Calculated properties

amorphous gallium-zinc oxide (2:1 Ga:Zn), Zn atom (bonded to 4 O at 1.93 to 2.10 Å), defect-free, quenched sample 7 by HSE06 on r2SCAN geometries (remark: such values missed their lab check; a learned potential made the glass) => ⁶⁷Zn quadrupole coupling constant (C_Q) -20.0 MHz
amorphous InGaZnO_x (In/Ga/Zn molar ratio 1/1/2), Zn atom (bonded to 4 O; 3.07 Å from the defect) at an O vacancy (charge 0; the missing O was bonded to 2 Ga and 1 Zn; nearest metals Zn at 1.5 Å, Ga at 1.8 Å, Ga at 2.1 Å, Zn at 3.1 Å and Zn at 3.3 Å) by HSE06 on r2SCAN geometries (remark: such values missed their lab check; a learned potential made the glass; includes a lasting rearrangement of the glass) => ⁶⁷Zn quadrupole coupling constant (C_Q) -17.9 MHz
amorphous gallium-zinc oxide (1:5 Ga:Zn), Zn atom (bonded to 4 O; 3.34 Å from the defect) at an O vacancy holding one H (charge +1; as H on metal; the missing O was bonded to 2 Ga and 1 Zn; nearest metals Ga at 1.7 Å, Zn at 2.0 Å, Ga at 2.9 Å, Zn at 3.1 Å and Ga at 3.4 Å) by HSE06 on r2SCAN geometries (remark: such values missed their lab check; a learned potential made the glass) => ⁶⁷Zn quadrupole coupling constant (C_Q) -20.6 MHz
amorphous In-Ga-Zn oxide (In:Ga:Zn = 1:3:6), Zn atom (bonded to 4 O; 3.87 Å from the defect) at interstitial H (charge -1; as a hydroxyl; nearest metals Ga at 2.5 Å, Zn at 2.5 Å, In at 3.0 Å, In at 3.0 Å and Ga at 3.0 Å) by HSE06 on r2SCAN geometries (remark: such values missed their lab check; a learned potential made the glass; it may ionize in a larger cell; metals trap two of the electrons, and in HSE06 such forms are almost never as stable as charge +1) => ⁶⁷Zn quadrupole coupling constant (C_Q) 18.8 MHz
amorphous In-Zn oxide (In:Zn = 1:5), Zn atom (bonded to 4 O; to 5 O without the defect; 3.40 Å from the defect) at interstitial H (charge -1; as H on metal; nearest metals Zn at 1.6 Å, Zn at 1.8 Å, Zn at 2.2 Å, Zn at 3.3 Å and Zn at 3.3 Å) by LAK on r2SCAN geometries (remark: such values missed their lab check; a learned potential made the glass; usually not the lowest form at this charge; includes a lasting rearrangement of the glass) => ⁶⁷Zn quadrupole coupling constant (C_Q) -18.6 MHz
underdense amorphous InGaZnO4 of density 4.75 g/cm³, Zn atom (bonded to 4 O; 3.60 Å from the defect) at an O vacancy (charge +2; the missing O was bonded to 3 In and 1 Ga; nearest metals In at 2.0 Å, In at 2.2 Å, Ga at 2.4 Å, In at 2.8 Å and Zn at 3.6 Å) by DFT (r2SCAN) (remark: such values missed their lab check; a learned potential made the glass; includes a lasting rearrangement of the glass) => ⁶⁷Zn quadrupole coupling constant (C_Q) -16.6 MHz, quadrupole asymmetry parameter η 0.71
amorphous In-Ga-Zn oxide (In:Ga:Zn = 2:1:3), Zn atom (bonded to 5 O; 3.38 Å from the defect) at an O vacancy holding one H (charge -1; as H on metal; the missing O was bonded to 2 In and 2 Zn; nearest metals Zn at 1.7 Å, In at 1.8 Å, Zn at 2.0 Å, In at 2.4 Å and In at 3.5 Å) by DFT (r2SCAN) (remark: such values missed their lab check; a learned potential made the glass; it may ionize in a larger cell; metals trap two of the electrons, and in HSE06 such forms are almost never as stable as charge +1) => ⁶⁷Zn quadrupole coupling constant (C_Q) -15.8 MHz, quadrupole asymmetry parameter η 0.66
amorphous Ga-Zn oxide (Ga:Zn = 1:1), Zn atom (bonded to 5 O; 2.65 Å from the defect) at interstitial H (charge +1; as a hydroxyl; nearest metals Zn at 2.3 Å, Ga at 2.6 Å, Ga at 2.6 Å, Zn at 2.6 Å and Zn at 2.7 Å) by DFT (r2SCAN) (remark: such values missed their lab check; a learned potential made the glass) => ⁶⁷Zn quadrupole coupling constant (C_Q) 13.1 MHz, quadrupole asymmetry parameter η 0.81
amorphous InGaZnO_x (In/Ga/Zn molar ratio 5/1/3), Zn atom (bonded to 5 O; 3.41 Å from the defect) at interstitial H (charge +1; as a hydroxyl; nearest metals Ga at 2.5 Å, In at 2.6 Å, In at 2.6 Å, In at 2.9 Å and In at 3.1 Å) by DFT (r2SCAN) (remark: such values missed their lab check; a learned potential made the glass) => ⁶⁷Zn quadrupole coupling constant (C_Q) -14.0 MHz, quadrupole asymmetry parameter η 0.85
amorphous In-Ga-Zn oxide (In:Ga:Zn = 1:1:4), Zn atom (bonded to 4 O and 1 H; to 5 O without the defect; 1.69 Å from the defect) at an O vacancy holding one H (charge -1; as H on metal; the missing O was bonded to 1 Ga and 2 Zn; nearest metals Ga at 1.6 Å, Zn at 1.7 Å, Zn at 2.3 Å, Zn at 3.1 Å and Zn at 3.2 Å) by DFT (r2SCAN) (remark: such values missed their lab check; a learned potential made the glass; metals trap two of the electrons, and in HSE06 such forms are almost never as stable as charge +1) => ⁶⁷Zn quadrupole coupling constant (C_Q) -26.9 MHz, quadrupole asymmetry parameter η 0.65
amorphous In-Ga-Zn oxide (In:Ga:Zn = 4:1:1), Zn atom (bonded to 5 O; 3.77 Å from the defect) at an O vacancy with one H 2.6 Å away (charge -1; as H on metal; the missing O was bonded to 3 In and 1 Zn; the metals nearest to the vacant site are Ga at 1.7 Å, In at 1.7 Å, In at 2.5 Å, In at 2.9 Å and Zn at 3.2 Å) by HSE06 on r2SCAN geometries (remark: such values missed their lab check; a learned potential made the glass; metals trap two of the electrons, and in HSE06 such forms are almost never as stable as charge +1) => ⁶⁷Zn quadrupole coupling constant (C_Q) 14.9 MHz
amorphous gallium-zinc oxide (1:2 Ga:Zn), Zn atom (bonded to 4 O; 3.31 Å from the defect) at an O vacancy holding two H (charge 0; as two H on metals; the missing O was bonded to 1 Ga and 3 Zn; nearest metals Ga at 1.7 Å, Zn at 2.2 Å, Zn at 2.4 Å, Zn at 2.5 Å and Zn at 3.3 Å) by HSE06 on r2SCAN geometries (remark: such values missed their lab check; a learned potential made the glass; includes a lasting rearrangement of the glass) => ⁶⁷Zn quadrupole coupling constant (C_Q) -13.7 MHz
amorphous Ga-Zn oxide (Ga:Zn = 5:1), Zn atom (bonded to 5 O; 3.16 Å from the defect) at an O vacancy (charge 0; the missing O was bonded to 3 Ga; nearest metals Ga at 1.5 Å, Ga at 1.8 Å, Ga at 2.4 Å, Zn at 3.2 Å and Ga at 3.5 Å) by LAK on r2SCAN geometries (remark: such values missed their lab check; a learned potential made the glass) => ⁶⁷Zn quadrupole coupling constant (C_Q) -24.8 MHz
amorphous InGaZnO_x (In/Ga/Zn molar ratio 3/2/1), Zn atom (bonded to 4 O; 3.04 Å from the defect) at interstitial H (charge -1; as a hydroxyl; nearest metals Ga at 2.5 Å, In at 2.6 Å, Zn at 2.6 Å, Zn at 3.0 Å and In at 3.1 Å) by DFT (r2SCAN) (remark: such values missed their lab check; a learned potential made the glass; it may ionize in a larger cell; metals trap two of the electrons, and in HSE06 such forms are almost never as stable as charge +1; includes a lasting rearrangement of the glass) => ⁶⁷Zn quadrupole coupling constant (C_Q) 24.9 MHz, quadrupole asymmetry parameter η 0.89
amorphous In-Zn oxide (In:Zn = 1:3), Zn atom (bonded to 4 O; 3.52 Å from the defect) at an O vacancy (charge +2; the missing O was bonded to 1 In and 3 Zn; nearest metals Zn at 2.1 Å, Zn at 2.1 Å, In at 2.5 Å, Zn at 2.8 Å and In at 3.3 Å) by DFT (r2SCAN) (remark: such values missed their lab check; a learned potential made the glass) => ⁶⁷Zn quadrupole coupling constant (C_Q) -16.8 MHz, quadrupole asymmetry parameter η 0.15
amorphous InGaZnO_x (In/Ga/Zn molar ratio 2/3/1), Zn atom (bonded to 5 O; to 4 O without the defect; 2.46 Å from the defect) at interstitial H (charge -1; as a hydroxyl; nearest metals Ga at 2.3 Å, Zn at 2.5 Å, Zn at 2.8 Å, Ga at 2.9 Å and In at 2.9 Å) by HSE06 on r2SCAN geometries (remark: such values missed their lab check; a learned potential made the glass; it may ionize in a larger cell; metals trap two of the electrons, and in HSE06 such forms are almost never as stable as charge +1) => ⁶⁷Zn quadrupole coupling constant (C_Q) 23.1 MHz
amorphous In-Ga-Zn oxide (In:Ga:Zn = 5:1:6), Zn atom (neighbours O at 1.95, 1.97 and 1.98 Å; H at 1.66 Å; nearest metal Zn at 2.92 Å; 1.66 Å from the defect) at an O vacancy holding two H (charge +2; as one H on metal and a hydroxyl; the missing O was bonded to 1 In and 2 Zn; nearest metals Zn at 1.9 Å, Zn at 2.0 Å, In at 2.2 Å, Zn at 2.7 Å and Zn at 3.1 Å) by DFT (r2SCAN) (remark: such values missed their lab check; a learned potential made the glass) => ⁶⁷Zn quadrupole coupling constant (C_Q) 11.8 MHz, quadrupole asymmetry parameter η 0.73
amorphous In-Ga-Zn oxide (In:Ga:Zn = 1:2:1), Zn atom (bonded to 3 O; to 4 O without the defect; 3.84 Å from the defect) at an O vacancy (charge 0; the missing O was bonded to 1 In and 2 Ga; nearest metals Ga at 1.6 Å, Ga at 1.6 Å, In at 2.9 Å, Ga at 3.1 Å and Zn at 3.1 Å) by LAK on r2SCAN geometries (remark: such values missed their lab check; a learned potential made the glass) => ⁶⁷Zn quadrupole coupling constant (C_Q) 51.6 MHz
amorphous indium-zinc oxide (1:1 In:Zn), Zn atom (bonded to 4 O; 2.61 Å from the defect) at interstitial H (charge -1; as H on metal; nearest metals In at 1.8 Å, Zn at 2.6 Å, In at 3.1 Å, Zn at 3.1 Å and Zn at 3.1 Å) by DFT (r2SCAN) (remark: such values missed their lab check; a learned potential made the glass; usually not the lowest form at this charge) => ⁶⁷Zn quadrupole coupling constant (C_Q) -23.4 MHz, quadrupole asymmetry parameter η 0.68
amorphous indium-zinc oxide (1:2 In:Zn), Zn atom (bonded to 4 O; to 5 O without the defect; 2.35 Å from the defect) at an O vacancy holding two H (charge +2; as one H on metal and a hydroxyl; the missing O was bonded to 2 In and 2 Zn; nearest metals Zn at 1.9 Å, In at 2.4 Å, Zn at 2.7 Å, In at 2.7 Å and Zn at 3.1 Å) by LAK on r2SCAN geometries (remark: such values missed their lab check; a learned potential made the glass) => ⁶⁷Zn quadrupole coupling constant (C_Q) 21.0 MHz
amorphous InGaZnO_x (In/Ga/Zn molar ratio 2/1/2), Zn atom (neighbours O at 1.91, 1.93 and 2.05 Å; H at 1.70 Å; nearest metal Zn at 2.52 Å; 1.7 Å from the defect) at an O vacancy holding one H (charge +1; as H on metal; the missing O was bonded to 1 In and 3 Zn; nearest metals Zn at 1.9 Å, Zn at 2.3 Å, Zn at 2.5 Å, In at 2.8 Å and Zn at 3.8 Å) by LAK on r2SCAN geometries (remark: such values missed their lab check; a learned potential made the glass; the sign means little, as η is near 1) => ⁶⁷Zn quadrupole coupling constant (C_Q) 20.2 MHz, quadrupole asymmetry parameter η 0.98
amorphous InGaZnO_x (In/Ga/Zn molar ratio 1/4/1), Zn atom (bonded to 4 O; 3.19 Å from the defect) at an O vacancy (charge 0; the missing O was bonded to 1 In, 1 Ga and 1 Zn; nearest metals In at 2.3 Å, Zn at 2.3 Å, Ga at 2.6 Å, Ga at 2.6 Å and Zn at 3.2 Å) by LAK on r2SCAN geometries (remark: such values missed their lab check; a learned potential made the glass; it may ionize in a larger cell; includes a lasting rearrangement of the glass) => ⁶⁷Zn quadrupole coupling constant (C_Q) -18.3 MHz
amorphous In-Zn oxide (In:Zn = 5:1), Zn atom (bonded to 5 O; 3.96 Å from the defect) at an O vacancy holding two H (charge +2; as one H on metal and a hydroxyl; the missing O was bonded to 3 In; nearest metals In at 2.0 Å, In at 2.1 Å, In at 2.3 Å, Zn at 3.4 Å and In at 3.6 Å) by DFT (r2SCAN) (remark: such values missed their lab check; a learned potential made the glass; the sign means little, as η is near 1) => ⁶⁷Zn quadrupole coupling constant (C_Q) 20.1 MHz, quadrupole asymmetry parameter η 0.96
amorphous indium-zinc oxide (2:1 In:Zn), Zn atom (bonded to 4 O; 2.62 Å from the defect) at interstitial H (charge +1; as a hydroxyl; nearest metals Zn at 2.4 Å, Zn at 2.5 Å, In at 2.6 Å, Zn at 2.6 Å and Zn at 3.0 Å) by LAK on r2SCAN geometries (remark: such values missed their lab check; a learned potential made the glass) => ⁶⁷Zn quadrupole coupling constant (C_Q) 25.8 MHz